Computed values

LAK gives CaPd2As2 in I4/mmm (relaxed using the r2SCAN functional) a mean Fermi velocity of 7.22 ×10⁵ m/s.
r2SCAN+rVV10 gives the reaction Ga (adatom) + Al (top layer) → Ga (top layer) + Al (adatom) (an adatom's exchange into the top layer) on clean AlN(11-20) surface (A = 1.07 nm² per surface cell) (remark: not checked against measurements) an activation barrier of 2.80 eV and a reverse barrier of 1.02 eV.
harmonic transition-state theory on rev-vdW-DF2 gives the reaction Me-amd* + O* → CH3NC(CH3)NCH2* + OH* on Ru(10-11) (Me-amd: N,N'-dimethylacetamidinate) (remark: this method missed its lab check on barriers) a log10 of the forward rate constant in s⁻¹ (200 °C, per site at unit coverages) of -1.3, a log10 of the forward rate constant in s⁻¹ (300 °C, per site at unit coverages) of 1.2, a log10 of the forward rate constant in s⁻¹ (400 °C, per site at unit coverages) of 3.0 and a log10 of the backward rate constant in s⁻¹ (300 °C, per site at unit coverages) of 1.8.
transition-state theory on r2SCAN-D4//PBE0-D3(BJ) with Lindemann falloff gives the gas-phase reaction Al(N(CH3)2)2(CH3O) → AlH(N(CH3)2)2 + HCHO (remark: the same calculation in ωB97M-V missed its lab check on main-group rates; the saddle lies below the separated products) a log10 of the rate constant in s⁻¹ (300 °C, in 100 Pa of N2) of -5.5.